First-principles data

## CdTe in F-43m, in compression along [111], other stresses relaxed
RPBE results
remark: past the first instability in r2SCAN
σ_true (compression positive) at compressive strain ε = 26%: 8.54 GPa
σ_true (compression positive) at compressive strain ε = 28%: 8.81 GPa
σ_true (compression positive) at compressive strain ε = 30%: 8.85 GPa

## BAs in F-43m, compressed along the [111] axis, cell otherwise free to relax
RPBE results
σ_true (compression positive) at compressive strain ε = 22.8%: 78.9 GPa
σ_true (compression positive) at compressive strain ε = 24%: 78.5 GPa
σ_true (compression positive) at compressive strain ε = 26%: 58.1 GPa

## PtAl2 in Fm-3m, fluorite, under uniaxial compressive stress in the [111] direction
GGA-PBEsol results
σ_true (compression positive) at compressive strain ε = 0.8%: 1.06 GPa
σ_true (compression positive) at compressive strain ε = 2%: 2.54 GPa
σ_true (compression positive) at compressive strain ε = 4%: 5.24 GPa
σ_true (compression positive) at compressive strain ε = 6%: 8.13 GPa

## ZrN in Fm-3m, compressed along the [100] axis, cell otherwise free to relax
RPBE results
σ_true (compression positive) at compressive strain ε = 12%: 112.0 GPa

## Al3Sc in Pm-3m, L12 structure, in compression along [111], other stresses relaxed
GGA-PBEsol results
remark: past the first instability in r2SCAN
σ_true (compression positive) at compressive strain ε = 14%: 34.0 GPa
σ_true (compression positive) at compressive strain ε = 16%: 37.6 GPa
σ_true (compression positive) at compressive strain ε = 18%: 40.7 GPa
σ_true (compression positive) at compressive strain ε = 19%: 41.8 GPa
σ_true (compression positive) at compressive strain ε = 20%: 40.9 GPa
σ_true (compression positive) at compressive strain ε = 22%: 35.1 GPa

## Ru in Fm-3m, in compression along [100], other stresses relaxed
r²SCAN results
remark: run without spin, though a magnetic state lies lower at the highest stress; past the first instability in r2SCAN
σ_true (compression positive) at compressive strain ε = 16%: 46.1 GPa